* α-cristobalite SiO2(101) with 4.9 single silanols per nm², reaction Cr(CO)6 → Cr(CO)5* + CO (neutral ligand's displacement), 1.63 nm² cell: HSE06-D3(BJ)//r2SCAN+rVV10 (remark: not checked against measurements) activation energy with respect to the adsorbed reactant 1.64 eV, ETS relative to separated reactants 1.05 eV, reverse barrier from the adsorbed products 0.63 eV, overall activation energy, largest rise from any state to a later one, with desorption included 1.64 eV
* bare Ge(100)-p(2×2), buckled-dimer reconstruction, reaction ZnEt* → Zn* + Et* (further dissociation; following ZnEt2 → ZnEt* + Et*; the grafted Zn is bonded to one Ge of the surface), 1.28 nm² simulation cell: rev-vdW-DF2//r2SCAN+rVV10 (remark: not checked against measurements) activation energy Ea 0.50 eV, reverse reaction barrier 0.93 eV
* β-phase Si3N4 (0001) surface functionalized with OH at 6.0 groups/nm² and NH at 6.0 groups/nm², etch step (*N)2(*NH)Si(OH) + HF(g) + NH3(g) → (*N)2SiF(OH)···*NH2 + NH3(g) (HF adding across the Si-N back bond (to *NH), with NH3 as the proton's relay), lateral cell size: 1.50 nm²: HSE06-D3(BJ)//r2SCAN+rVV10 (remark: r2SCAN+rVV10 missed its lab check on barriers; a higher saddle may lie on the way; a lower path may exist; a proton is already shared or passed in the adsorbed state; the saddle covers only a later part of the step; the surface is metastable, as it has a lower form) reaction barrier measured from the adsorbed initial state 1.63 eV, overall activation energy (maximum energy rise from any state to any later state, desorption included) 1.94 eV
* Si(100)(2×1) with two H atoms per dimer (one on each Si), etch step (*Si)2(*SiH)Si(NH2) + HCl(g) → (*Si)2SiCl(NH2) + *SiH2 (HCl breaking the Si-Si dimer bond), lateral cell size: 1.18 nm²: rev-vdW-DF2//r2SCAN+rVV10 (remark: r2SCAN+rVV10 missed its lab check on barriers; a higher saddle may lie on the way; a proton is already shared or passed in the adsorbed state) reaction barrier measured from the adsorbed initial state 1.32 eV